Calculated properties

BaSc2Bi2 (I4/mmm) | r²SCAN+rVV10 | n(Bi 6p) per atom summed over filled states 4.3 | centroid of the occupied Bi 6p PDOS (EF = 0) -2.59 eV
Co3InGe2 (P6/mmm) | r²SCAN | n(Ge 4s) per atom summed over filled states 1.5 | centroid of the occupied Ge 4s PDOS (EF = 0) -9.20 eV | n(Ge 4p) per atom summed over filled states 2.9 | centroid of the occupied Ge 4p PDOS (EF = 0) -4.06 eV
(C₄H₆O₂N₂)(C₄H₄O₄) (P1̄) | r²SCAN+rVV10 | n(N 2p) per atom summed over filled states 3.7 | VBM-referenced center of mass of the occupied N 2p partial DOS -4.73 eV
AgTh₂P₃O₁₂ (Cc) | r²SCAN | n(P 3p) per atom summed over filled states 1.0 | VBM-referenced center of mass of the occupied P 3p partial DOS -5.51 eV | n(O 2p) per atom summed over filled states 4.9 | VBM-referenced center of mass of the occupied O 2p partial DOS -3.21 eV
Zr₂CeGeO₈ (I4̄2m) | r²SCAN | n(Ge 4s) per atom summed over filled states 0.6 | VBM-referenced center of mass of the occupied Ge 4s partial DOS -6.85 eV | n(Ge 4p) per atom summed over filled states 0.9 | VBM-referenced center of mass of the occupied Ge 4p partial DOS -4.07 eV | n(O 2p) per atom summed over filled states 4.9 | VBM-referenced center of mass of the occupied O 2p partial DOS -2.22 eV
Mg2Rh3 (C2/m) | r²SCAN | n(Rh 4d) per atom summed over filled states 8.4 | centroid of the occupied Rh 4d PDOS (EF = 0) -2.83 eV
AlMo₄ (I4/m) | r²SCAN | n(Mo 4d) per atom summed over filled states 5.2 | centroid of the occupied Mo 4d PDOS (EF = 0) -2.52 eV | n(Al 3p) per atom summed over filled states 2.2 | centroid of the occupied Al 3p PDOS (EF = 0) -3.06 eV
ReEuN₃ (C2/c) | r²SCAN | n(N 2p) per atom summed over filled states 3.9 | VBM-referenced center of mass of the occupied N 2p partial DOS -4.46 eV
VCaP₂O₇ (P2₁/c) | r²SCAN+U | n(V 3d) per atom summed over filled states 3.4 | VBM-referenced center of mass of the occupied V 3d partial DOS -0.71 eV | n(P 3p) per atom summed over filled states 0.9 | VBM-referenced center of mass of the occupied P 3p partial DOS -7.79 eV | n(O 2p) per atom summed over filled states 4.9 | VBM-referenced center of mass of the occupied O 2p partial DOS -5.65 eV
AuPdLaSr (Amm2) | r²SCAN | n(La 5d) per atom summed over filled states 2.2 | centroid of the occupied La 5d PDOS (EF = 0) -2.07 eV | n(La 4f) per atom summed over filled states 0.2 | centroid of the occupied La 4f PDOS (EF = 0) -2.19 eV | n(Pd 4d) per atom summed over filled states 9.4 | centroid of the occupied Pd 4d PDOS (EF = 0) -2.98 eV
Zn₄PtPd₃Sr₂ (P4̄m2) | r²SCAN | n(Pd 4d) per atom summed over filled states 9.7 | centroid of the occupied Pd 4d PDOS (EF = 0) -3.07 eV | n(Pt 5d) per atom summed over filled states 9.4 | centroid of the occupied Pt 5d PDOS (EF = 0) -3.08 eV | n(Zn 3d) per atom summed over filled states 10 | centroid of the occupied Zn 3d PDOS (EF = 0) -7.30 eV
BiAgO₂ (P6₃/mmc) | r²SCAN | n(Ag 4d) per atom summed over filled states 9.7 | VBM-referenced center of mass of the occupied Ag 4d partial DOS -3.33 eV | n(Bi 6s) per atom summed over filled states 1.8 | VBM-referenced center of mass of the occupied Bi 6s partial DOS -9.13 eV | n(Bi 6p) per atom summed over filled states 1.3 | VBM-referenced center of mass of the occupied Bi 6p partial DOS -4.66 eV